Formula; Symmetry; System; Functional; Remark; Result
antipolar orthorhombic (Pbca) HfO2 with Lu on 12.5% of the cation sites and compensating vacancies on 3.12% of the O sites; -; stress-free, one quasi-random Hf28Lu4O62 cell; r²SCAN; not checked against measurements; "smallest of the three pseudocubic lattice parameters 5.043 angstrom; bpc (apc ≤ bpc ≤ cpc) 5.111 angstrom; longest cell edge in the pseudocubic setting 5.243 angstrom"
wurtzite ZnO with Ca on 8.33% of the cation sites; -; (0001) film at +2% biaxial strain, one quasi-random Zn44Ca4O48 cell; r²SCAN; the same calculation in r2SCAN+rVV10 missed its lab check; "basal-plane high-frequency permittivity ε∞,11, 3 ∥ c 4.21; high-frequency dielectric constant parallel to the c axis 4.20"
interstitial C at the asymmetric 64° grain boundary (8 -9 1 12)/(3 2 -5 -18) in hcp Ru; -; site ranked 3 of 106 from the most stable by a learned potential, 0.8 solute atoms per nm²; RPBE; not checked against measurements; segregation energy relative to the most stable bulk Ru site (negative = bound) -1.41 eV
Ruddlesden-Popper phase Ba2ZrO4; -; single-domain (001) film, +2% epitaxial strain, P42/ncm phase, parent Ruddlesden-Popper axes a ≤ b, T = 0 K, fixed strain; DFT-LDA; not checked against measurements; "large-signal out-of-plane permittivity over ±1 MV/cm 17.7; out-of-plane induced polarization at 1 MV/cm 1.48 μC/cm²; energy stored per unit volume at a through-thickness field of 1 MV/cm 0.74 J/cm³"
aqueous reaction Si(NH2)F2-NH2 + HF + H3O⁺ (Si–N cleavage, silicon nitride cluster model); -; extra explicit H2O: 3, etchant: 1 mol/L, preassociated, mechanism: associative; r2SCAN-D4/SMD//B3LYP-D4; "this method missed its lab check; the change with temperature is unreliable; ωB97M-V's Si-N barriers are far below those from measured etch rates"; log10(k_Eyring/s⁻¹) per bond at 80 °C with 1 mol/L pre-associated etchant 2.1
HCl adsorbed on Si-terminated Mo3Si(110); -; -; rev-vdW-DF2; this method missed its lab check on binding energies; "ΔG of adsorption at 200 °C and a pressure of 10 Pa, harmonic adsorbate model 0.70 eV; ΔG of adsorption at 300 °C and a pressure of 10 Pa, harmonic adsorbate model 0.90 eV; ΔG of adsorption at 400 °C and a pressure of 10 Pa, harmonic adsorbate model 1.09 eV"
SiHMe3 adsorbed on Si(100)-(2×1), with one Cl on each dimer atom; -; adsorbed as the whole molecule, 0.85 per square nanometre; RPBE-D3//r2SCAN+rVV10; not checked against measurements; adsorption energy E_ads (negative = exothermic) -0.28 eV
3C-SiC; F-43m; Fe on C's site, neutral, Fe relaxed off the site, like an interstitial beside a vacancy; PBEsol (partly with r2SCAN force constants) + T-matrix and Boltzmann transport; "the same calculation in r2SCAN missed its lab check; may not be converged in the phonon mesh; from a small supercell, whose images affect the defect strongly; rough, as a distortion around the defect is nearly unstable"; "critical defect density nc for a 10% loss of lattice thermal conductivity (LTC) at room temperature 3e+18 per cm³; critical defect density nc for a 50% loss of lattice thermal conductivity (LTC) at room temperature 3.6e+19 per cm³"
ZB indium phosphide; -; iron substituting for indium (Fe_{In}), RTA at 300 K, 1×10^20 uncharged defects per cm³, each with 5 unpaired electrons; r2SCAN + T-matrix and Boltzmann transport; "this method missed its lab check; leaves out scattering by the defect's spin or reorientation"; "vibrational frequency below which modes carry 50% of the phonon heat flux 1.3 THz; MFP below which phonons contribute 50% of the lattice thermal conductivity 540 nm"
rupture of the Zr–N linkage of Zr(OH)3-NHZr(OH)3, a molecular model of the oxidised zirconium nitride surface, by the F⁻ anion in aqueous medium; -; 3 extra explicit H2O, [etchant] = 1 M, incoming ligand coordinates to the metal first; ωB97M-V/SMD//B3LYP-D4; "this method missed its lab check; includes the metal's uptake of water; the metal may hold too few waters; forms with a further bridge, which can be much lower, were left out"; "ΔEel(separated reactants → reactant complex) -208.9 kJ mol⁻¹; electronic energy of the first transition state (Zr-F bond formation) relative to the separated reactants -194.1 kJ mol⁻¹; electronic energy ΔE of the intact-bond intermediate with a new non-aqua ligand on the metal, measured from the isolated reactants -244.8 kJ mol⁻¹; ΔE(TS2, Zr–N cleavage) relative to separated reactants -192.7 kJ mol⁻¹; electronic energy of the post-reactive complex measured from the reactants at infinite separation -278.1 kJ mol⁻¹"
Y-doped wurtzite AlN with Y on 8.33% of cation sites; -; (0001) film, +3% biaxial strain, one Al44Y4N48 SQS; r2SCAN+rVV10; not checked against measurements; "clamped static relative permittivity perpendicular to the c axis 9.06; static dielectric constant parallel to c at constant strain, ε∥^S 11.05"
pristine (0001) facet of α-phase Al2O3; -; "C atom (bonded to 2 H, O and C; one of 4 alike) of intact adsorbed Si(OEt)4, coverage 0.73 × 10¹⁴ cm⁻²"; HSE06 ΔSCF on r2SCAN+rVV10 geometries; its lab check passed, but had no case like this; C 1s XPS binding energy referred to the vacuum level of the surface before adsorption and calibrated to a single measured peak 292.16 eV